First-principles data

With DFT-HSE06, we obtain for a substitutional Y impurity at the Al site paired with an Al monovacancy in wurtzite AlN (0 charge state, S = 3/2, symmetry close to Cs) a total aluminum spin population of 0.02 electrons, a total nitrogen spin population of 2.98 electrons and a total yttrium spin population of 0.00 electrons. Calculations on Pd on Al's site in alpha-Al2O3 (R-3c) (charge -2, spin 1/2, about C1 symmetry) with r2SCAN on HSE06 geometries yield a total aluminum spin population of 0.00 electrons, a total oxygen spin population of 0.23 electrons and a total palladium spin population of 0.77 electrons. With r2SCAN on HSE06 geometries, we obtain for a substitutional Al impurity at the Si site paired with a substitutional P impurity at the Si site in Si2N2O (Cmc21, orthorhombic) (q = +1, S = 1/2, approximately C1 symmetry) a total aluminum spin population of -0.01 electrons, a total nitrogen spin population of 0.94 electrons, a total oxygen spin population of 0.08 electrons, a total phosphorus spin population of 0.00 electrons and a total silicon spin population of -0.01 electrons. With DD-PBE0 on HSE06 geometries, we obtain for Al on Hf's site next to Si on Hf's site in monoclinic HfO2 (P21/c) (charge 0, spin 1/2, about C1 symmetry) (remark: a lower, rearranged state exists) a total aluminum spin population of 0.00 electrons, a total hafnium spin population of -0.02 electrons, a total oxygen spin population of 1.02 electrons and a total silicon spin population of -0.01 electrons.